Simulation summary

Within r2SCAN, rock-salt sodium bromide [Fm-3m] (-2% uniaxial strain along [110]) is found to have a density of 3.310 g/cm³, a mean distance to the nearest neighbour of 2.947 Å, a shortest distance from Na to its first shell of neighbours of 2.947 Å, a longest distance from Na to its first shell of neighbours of 2.973 Å and a mean transverse strain of 0.472 %. In the lab, unstrained NaBr (Fm-3m) shows a density of 3.21 g/cm³ (298 K).
Within r²SCAN+rVV10, orthorhombic tin cadmium sulfide (SnCdS2) [Pmmm] is found to have a density of 5.595 g/cm³, a mean distance to the nearest neighbour of 2.796 Å, a lattice constant a of 3.951 Å, a lattice constant b of 3.965 Å, a lattice constant c of 5.593 Å and a mean distance from the Cd site to its 3 nearest neighbours of 2.797 Å.
tetragonal intermetallic TaIrAl [I4mm] was studied in r2SCAN, where its density equals 14.58 g/cm³, its mean distance to the nearest neighbour equals 2.642 Å, its lattice constant a equals 2.904 Å, its lattice constant c equals 10.81 Å and its mean distance from the Ir site to its 12 nearest neighbours equals 2.754 Å.
Within r2SCAN, GaAl2B2Sb5 [R3m] is found to have a density of 5.069 g/cm³, a mean distance to the nearest neighbour of 2.450 Å, a lattice constant a of 4.102 Å, a lattice constant c of 50.87 Å and a mean distance from the Sb site to its first shell of neighbours of 2.519 Å.
monoclinic cesium potassium gallium iodide (Cs2K2GaI5) [C2] was studied in PBEsol, where its density equals 3.728 g/cm³, its mean distance to the nearest neighbour equals 3.376 Å, its lattice constant a equals 15.85 Å, its lattice constant b equals 7.336 Å, its lattice constant c equals 11.25 Å and its β of the conventional cell equals 134.4 °.
trigonal InSi2HS [P3m1] was studied in r²SCAN+rVV10, where its density equals 3.256 g/cm³, its mean distance to the nearest neighbour equals 2.075 Å, its lattice constant a equals 3.860 Å, its lattice constant c equals 8.066 Å and its mean distance from the In site to its 4 nearest neighbours equals 2.536 Å.
Within r²SCAN+rVV10, trigonal SnZrSe3Te [P3m1] is found to have a density of 5.827 g/cm³, a mean distance to the nearest neighbour of 2.739 Å, a lattice constant a of 3.855 Å, a lattice constant c of 12.72 Å and a mean distance from the Sn site to its 6 nearest neighbours of 2.723 Å.
hexagonal zirconium selenide (ZrSe) [P63mc] was studied in PBEsol, where its density equals 6.147 g/cm³, its mean distance to the nearest neighbour equals 2.609 Å, its lattice constant a equals 3.503 Å, its lattice constant c equals 8.653 Å and its shortest distance from Zr to another atom equals 2.609 Å.
Within HSE06, rhombohedral CdIn2SiO6 [R-3] is found to have a density of 6.833 g/cm³, a mean distance to the nearest neighbour of 1.910 Å, a lattice constant a of 5.429 Å, a lattice constant c of 13.31 Å and a mean distance from the In site to its 3 nearest neighbours of 2.088 Å.
Within r2SCAN, YbHgSn [P63mc] is found to have a density of 10.59 g/cm³, a mean distance to the nearest neighbour of 2.964 Å, a shortest distance from Sn to its first shell of neighbours of 2.886 Å and a longest distance from Sn to its first shell of neighbours of 3.526 Å.
Within r2SCAN, HfPt3Zr4N2 [Fmmm] is found to have a density of 11.41 g/cm³, a mean distance to the nearest neighbour of 2.322 Å, a lattice constant a of 8.214 Å, a lattice constant b of 8.797 Å, a lattice constant c of 9.315 Å and a mean distance from the Pt site to its 2 nearest neighbours of 2.225 Å.
Within r2SCAN, rhombohedral hafnium sulfide (Hf3S) [R-3c] is found to have a density of 11.40 g/cm³, a mean distance to the nearest neighbour of 2.444 Å, a lattice constant a of 5.840 Å, a lattice constant c of 16.79 Å and a mean distance from the Hf site to its 2 nearest neighbours of 2.444 Å.
PbSi4C5 [P3m1] was studied in r2SCAN, where its density equals 5.367 g/cm³, its mean distance to the nearest neighbour equals 1.904 Å, its lattice constant a equals 3.196 Å, its lattice constant c equals 13.27 Å and its mean distance from the Pb site to its 4 nearest neighbours equals 2.173 Å.
monoclinic In2BiSbSe4 [P2/m] was studied in r2SCAN, where its density equals 6.516 g/cm³, its mean distance to the nearest neighbour equals 2.987 Å, its lattice constant a equals 7.348 Å, its lattice constant b equals 4.237 Å, its lattice constant c equals 7.577 Å and its β of the conventional cell equals 108.8 °.
Within r2SCAN, tetragonal zinc lanthanum ruthenium germanide (ZnLaRu2Ge2) [P4mm] is found to have a density of 7.876 g/cm³, a mean distance to the nearest neighbour of 2.581 Å, a lattice constant a of 4.281 Å, a lattice constant c of 6.346 Å and a mean distance from the Zn site to its 10 nearest neighbours of 2.972 Å.
orthorhombic iron platinum boride (FePt3B2) [Fmm2] was studied in r2SCAN, where its density equals 15.62 g/cm³, its mean distance to the nearest neighbour equals 2.315 Å, its lattice constant a equals 4.908 Å, its lattice constant b equals 7.751 Å, its lattice constant c equals 7.408 Å and its mean distance from the Pt site to its 15 nearest neighbours equals 2.727 Å.
Within r2SCAN, Li4Ag4SeS3 [Cm] is found to have a density of 4.786 g/cm³, a mean distance to the nearest neighbour of 2.476 Å, a lattice constant a of 8.772 Å, a lattice constant b of 8.176 Å, a lattice constant c of 7.533 Å and a β of the conventional cell of 125.4 °.
rhombohedral intermetallic Sr2Rh3Al [R-3m] was studied in r2SCAN, where its density equals 7.354 g/cm³, its mean distance to the nearest neighbour equals 2.752 Å, its lattice constant a equals 5.718 Å, its lattice constant c equals 12.22 Å and its mean distance from the Sr site to its 16 nearest neighbours equals 3.250 Å.
Within PBEsol, tetragonal La4Fe2Zn2BC [I4/mmm] is found to have a density of 6.541 g/cm³, a mean distance to the nearest neighbour of 2.428 Å, a lattice constant a of 7.468 Å, a lattice constant c of 7.473 Å and a mean distance from the Fe site to its 2 nearest neighbours of 1.868 Å.
Within r2SCAN, cubic intermetallic ScPtAgIn [F-43m] is found to have a density of 10.56 g/cm³, a mean distance to the nearest neighbour of 2.870 Å, a lattice constant a of 6.628 Å and a mean distance from the Ag site to its 8 nearest neighbours of 2.870 Å.
Within r²SCAN+D3(BJ), Zr3S2Se4 [P-3m1] is found to have a density of 4.909 g/cm³, a mean distance to the nearest neighbour of 2.647 Å, a lattice constant a of 3.747 Å, a lattice constant c of 18.19 Å and a mean distance from the Zr site to its 6 nearest neighbours of 2.647 Å.
hexagonal intermetallic Hf2Ti2Al3 [P6/mmm] was studied in r2SCAN, where its density equals 7.101 g/cm³, its mean distance to the nearest neighbour equals 2.705 Å, its lattice constant a equals 5.234 Å, its lattice constant c equals 5.260 Å and its mean distance from the Ti site to its 15 nearest neighbours equals 3.127 Å.
Within r2SCAN, tetragonal rubidium manganese bromide (Rb2MnBr4) [I4/mmm] (remark: not the ground state) is found to have a density of 3.731 g/cm³, a mean distance to the nearest neighbour of 2.892 Å, a lattice constant a of 5.345 Å, a lattice constant c of 17.00 Å and a mean distance from the Mn site to its 6 nearest neighbours of 2.676 Å.
Within r2SCAN, hexagonal intermetallic ScNb3 [P63/mmc] is found to have a density of 6.795 g/cm³, a mean distance to the nearest neighbour of 2.869 Å, a lattice constant a of 6.067 Å, a lattice constant c of 4.963 Å and a mean distance from the Nb site to its 12 nearest neighbours of 3.024 Å.
monoclinic MgBeH2F2 [C2] was studied in r2SCAN, where its density equals 1.374 g/cm³, its mean distance to the nearest neighbour equals 1.540 Å, its mean distance from Be to its 4 nearest neighbours equals 1.500 Å and its mean distance from Mg to its 4 nearest neighbours equals 1.834 Å.
triclinic Na2HgBr2I2 [P1] was studied in HSE06, where its density equals 3.739 g/cm³, its mean distance to the nearest neighbour equals 2.760 Å, its lattice constant a equals 6.499 Å, its lattice constant b equals 6.568 Å, its lattice constant c equals 8.124 Å and its mean distance from the Na site to its 4 nearest neighbours equals 2.980 Å.
tetragonal titanium aluminum carbide (TiAlC2) [P4/mmm] was studied in r2SCAN, where its density equals 4.117 g/cm³, its mean distance to the nearest neighbour equals 2.147 Å, its lattice constant a equals 3.037 Å, its lattice constant c equals 4.323 Å and its mean distance from the Ti site to its 6 nearest neighbours equals 2.152 Å.
tetragonal calcium tungsten arsenide (Ca3W2As6) [I4/mmm] was studied in r2SCAN, where its density equals 5.735 g/cm³, its mean distance to the nearest neighbour equals 2.563 Å, its lattice constant a equals 4.644 Å, its lattice constant c equals 25.18 Å and its mean distance from the As site to its first shell of neighbours equals 2.454 Å.
HfNi2P2 [P-3m1] was studied in PBEsol, where its density equals 8.579 g/cm³, its mean distance to the nearest neighbour equals 2.283 Å, its lattice constant a equals 3.678 Å, its lattice constant c equals 5.913 Å and its mean distance from the Hf site to its 6 nearest neighbours equals 2.634 Å.
monoclinic intermetallic HfTa2Nb2 [C2/m] was studied in r2SCAN, where its density equals 12.83 g/cm³, its mean distance to the nearest neighbour equals 2.844 Å, its lattice constant a equals 13.81 Å, its lattice constant b equals 4.687 Å, its lattice constant c equals 2.934 Å and its β of the conventional cell equals 98.04 °.
Within r2SCAN, tetragonal niobium rhodium bismuth antimonide (Nb2Rh2BiSb) [P-4m2] is found to have a density of 9.803 g/cm³, a mean distance to the nearest neighbour of 2.687 Å, a mean distance from Sb to its 4 nearest neighbours of 2.639 Å and a mean distance from Bi to its 4 nearest neighbours of 2.782 Å.
tetragonal iridium palladium nickel germanide (IrPd2NiGe2) [P-4m2] was studied in r2SCAN, where its density equals 11.60 g/cm³, its mean distance to the nearest neighbour equals 2.427 Å, its lattice constant a equals 3.701 Å, its lattice constant c equals 6.362 Å and its mean distance from the Ir site to its 8 nearest neighbours equals 2.522 Å.